Formula & Space group & System & Functional & Remark & Result \\
\hline
Hf₃Ti₃Al₂ & Pmm2 & - & PBEsol & - & D(E) averaged from about 0.4 eV below to about 0.4 eV above EF 0.956 states/eV per atom \\
Mg₂Cd₃S₅ & I4̄m2 & (100)-oriented surface, 4.1 Å film & HSE12s & - & computed minimum direct band gap 3.517 eV \\
Mg₃Gd & Fm3̄m & (110)-oriented surface, 5.1 Å film & PBEsol+U & not the ground state & net magnetization 1.88 μB/atom \\
HgZnS₂ & Pmc2₁ & Cd_Hg center, 25% Cd & DSH & - & computed widest gap in the density of states around EF 2.216 eV; computed gap between the highest occupied and lowest unoccupied levels 2.216 eV \\
VMn₂Zn & P4/mmm & (110)-oriented surface, 6.2 Å film & PBEsol & doubtful & D(E) averaged from about 0.2 eV below to about 0.2 eV above EF 0.857 states/eV per atom; spin polarization P close to the Fermi level -34.97 %; max. atomic spin moment ms 2.727 μB \\
CsBiSTe & R3m & (112̄0)-oriented surface, 13.0 Å film & r²SCAN & - & surface energy γ 0.21 J m⁻² \\
HgCoC₄N₄Se₄ & P1 & S_N center, 1 in 8 & PBEsol & doubtful: the cell isn't fully relaxed & net magnetic moment of the simulation cell (spin only) 5 μB; max. atomic spin moment ms 2.243 μB \\
SrRh₂Sn₂ & P4/nmm & (100)-oriented surface, 6.8 Å film & r²SCAN & - & D(E) averaged from about 0.2 eV below to about 0.2 eV above EF 0.594 states/eV per atom \\
Ni3C & R-3c & Al substituting for Ni, 4.17% Al & PBEsol & - & D(E) averaged from about 0.4 eV below to about 0.4 eV above EF 0.562 states/eV per atom \\
Sb₂SSeI₂ & Pm & - & rVV10 & - & directionally averaged hole effective mass (harmonic mean) 1.632 m₀ \\
Mn₂Pt₅Zn & Pbam & - & PBEsol & - & bulk modulus 224 GPa \\
Pb₅Sn₃S₈ & Pmm2 & - & HSE06 & - & computed band gap Eg 0.40 eV \\
Mo₂V₂Se₇Te & Cm & - & HSE06 & - & max. atomic spin moment ms 1.456 μB; D(E) averaged from about 0.4 eV below to about 0.4 eV above EF 0.044 states/eV per atom; spin polarization P close to the Fermi level 47.60 % \\
Al5PAsSb3 & Imm2 & - & r²SCAN & - & directionally averaged hole effective mass (harmonic mean) 0.249 m₀ \\
Nb₆SnS₈ & P3̄ & I_S center (6-fold site), 1 in 16 & vdW-DF3-opt2 & doubtful: it includes the strain energy of another functional's geometry & substitution energy 3.54 eV \\
Ga₃N₂As & P3m1 & - & HSE06 & - & D(E) averaged from about 0.4 eV below to about 0.4 eV above EF 0.061 states/eV per atom \\
Li₆VSbO₈ & P2 & - & HSE06 & - & atomic volume 9.0 Å³/atom \\
Cd₃HgS₂Te₂ & R3m & I_Te center (next to 1 Cd and 3 Hg), 1 in 8 & HSE06 & - & computed widest gap in the density of states around EF 0.563 eV; computed gap between the highest occupied and lowest unoccupied levels 0.000 eV \\
TlHfS₂F & P2₁/m & - & PBEsol & doubtful & directionally averaged hole effective mass (harmonic mean) 0.651 m₀ \\
orthorhombic VIr & - & (100)-oriented surface, 8.6 Å film & r2SCAN+SOC & - & surface energy γ 3.41 J m⁻² \\
RbLi2AcBi2 & P-3m1 & (11-20) surface, 7.3 Å film & BEEF-vdW & - & E_vac − E_VBM 3.64 eV \\
HfTiNi₂Si₂ & R3m & (112̄0)-oriented surface, 4.0 Å film & GAM & - & computed minimum direct band gap 0.351 eV \\
SrRhAl₄Si₂ & P4/mmm & Ga_Al center, 1 in 16 & PBEsol & - & D(E) averaged from about 0.4 eV below to about 0.4 eV above EF 0.248 states/eV per atom \\
Y₃PdCu₂ & P4/mmm & - & r²SCAN & - & D(E) averaged from about 0.2 eV below to about 0.2 eV above EF 0.692 states/eV per atom \\
V₃GaC & Cmcm & (110)-oriented surface, 8.5 Å film & HSE06 & doubtful: it includes the strain energy of another functional's geometry & surface energy γ 2.98 J m⁻² \\
ScHfCu & - & (100) slab, about 8 Å thick, with Au for the outermost Cu & LDA & - & computed band gap Eg 0.00 eV \\
ZnHfN₂ & I4̄2d & (110)-oriented surface, 8.3 Å film & EV93 & - & E_vac − E_VBM 3.41 eV \\
Fe₅Ga₃ & Cmmm & neutral Hᵢ center, 32-atom cell & PBEsol & - & D(E) averaged from about 0.4 eV below to about 0.4 eV above EF 0.877 states/eV per atom; spin polarization P close to the Fermi level -56.89 %; net magnetic moment of the simulation cell (spin only) 38.05 μB; max. atomic spin moment ms 2.082 μB \\
MgZn5O6 & Pm & neutral Zn vacancy (site 2 of 5), 24-atom cell, from the pure elements & PBEsol & - & formation enthalpy 5.56 eV \\
CaOCl & - & neutral V_Cl center in a sheet, 24-atom cell & r²SCAN & - & net magnetic moment of the simulation cell (spin only) 1 μB; max. atomic spin moment ms 0.497 μB \\
Nb₂V₃Fe & P6₃/mmc & (101̄0)-oriented surface, 8.6 Å film & PET-OMat-S (machine-learned potential) & - & surface energy γ 2.55 J m⁻² \\
CaLa₄Au₅ & P4/mmm & (110)-oriented surface, 10.4 Å film & HSE06 & - & D(E) averaged from about 0.2 eV below to about 0.2 eV above EF 0.663 states/eV per atom \\